{"formula": "ordered In₀.₅Al₀.₅P₀.₁₂₅As₀.₈₇₅", "sg": "R3m, rhombohedral", "case": "V_{In}⁰ (site 1 of 4), 48-atom supercell, referenced to the pure elements", "xc": "DFT-PBEsol", "remark": "doubtful", "defect formation energy [eV]": 3.09}
{"formula": "TaMoS₂Te₂", "sg": "Pm, monoclinic", "case": "Hᵢ⁰, 24-atom supercell, referenced to the pure elements", "xc": "rVV10", "defect formation energy [eV]": -0.25}
{"formula": "WGeAs", "sg": "C2/m, monoclinic", "case": "V_{Ge}⁰, 36-atom supercell, referenced to the pure elements", "xc": "DFT-PBEsol", "remark": "doubtful", "defect formation energy [eV]": 3.40}
{"formula": "ordered MoS₀.₂₅Se₁.₂₅Te₀.₅", "sg": "P1, triclinic", "case": "V_{Mo}⁰ (site 2 of 4), 24-atom supercell, referenced to the pure elements", "xc": "MS-B86bl", "remark": "doubtful: it includes the strain energy of another functional's geometry", "defect formation energy [eV]": 3.95}
{"formula": "Be₂Hf", "sg": "P6/mmm, hexagonal", "case": "V_{Be}⁰, 36-atom supercell, Hf-rich conditions", "xc": "GAM", "remark": "doubtful: it includes the strain energy of another functional's geometry", "defect formation energy [eV]": 2.10}
{"formula": "Mn₂Pt₉Pd", "sg": "P4/mmm, tetragonal", "case": "V_{Pt}⁰ (site 1 of 4), 48-atom supercell, referenced to the pure elements", "xc": "MACE-MPA-0 (machine-learned potential)", "defect formation energy [eV]": 1.53}
{"formula": "YTi₃Pd₁₂", "sg": "P4/mmm, tetragonal", "case": "V_{Pd}⁰ (site 5 of 5), 32-atom supercell, referenced to the pure elements", "xc": "DFT-PBEsol", "defect formation energy [eV]": 2.34}
{"formula": "Hf₃SnSe₈", "sg": "P2/m, monoclinic", "case": "Sn_{Se}⁰ (site 2 of 3), 24-atom supercell, referenced to the pure elements", "xc": "N12", "remark": "doubtful: it includes the strain energy of another functional's geometry", "defect formation energy [eV]": 0.92}
{"formula": "ordered Hf₀.₈Zr₀.₂S₁.₈Se₀.₂", "sg": "P3m1, trigonal", "case": "Sᵢ⁰, 45-atom supercell, referenced to the pure elements", "xc": "mBEEF", "remark": "doubtful: it includes the strain energy of another functional's geometry", "defect formation energy [eV]": 1.63}
{"formula": "La₂YSb₂", "sg": "P4/mbm, tetragonal", "case": "V_{Sb}⁰, 30-atom supercell, referenced to the pure elements", "xc": "OFR2", "remark": "doubtful: it includes the strain energy of another functional's geometry", "defect formation energy [eV]": 3.96}
{"formula": "InGa₆P₄As₃", "sg": "Cm, monoclinic", "case": "V_{P}⁰ (site 2 of 4), 42-atom supercell, referenced to the pure elements", "xc": "DFT (r2SCAN)", "defect formation energy [eV]": 3.84}
{"formula": "CaMg₈Rh₄", "sg": "C2/m, monoclinic", "case": "V_{Mg}⁰ (next to 1 Ca, 5 Mg and 4 Rh), 26-atom supercell, referenced to the pure elements", "xc": "PET-OMAD-S (machine-learned potential)", "defect formation energy [eV]": 0.86}
{"formula": "HfSnS₂Te₂", "sg": "P3m1, trigonal", "case": "V_{S}⁰ (next to 3 Hf), 24-atom supercell, referenced to the pure elements", "xc": "r2SCAN+rVV10", "remark": "doubtful: it includes the strain energy of another functional's geometry", "defect formation energy [eV]": 4.85}
{"formula": "MgFeCr₄O₈", "sg": "Imm2, orthorhombic", "case": "V_{Cr}⁰ (site 1 of 2), 28-atom supercell, referenced to the pure elements", "xc": "DFT (r2SCAN)", "defect formation energy [eV]": 4.28}
{"formula": "Ti6CoGa2", "sg": "P-62m", "case": "neutral Ti vacancy (13-fold site), 27-atom cell, from the pure elements", "xc": "PET-OMat-S (machine-learned potential)", "defect formation energy [eV]": 2.51}
{"formula": "SrPd₆In₆", "sg": "C2/m, monoclinic", "case": "Pdᵢ⁰, 26-atom supercell, referenced to the pure elements", "xc": "DFT-PBEsol", "defect formation energy [eV]": 0.86}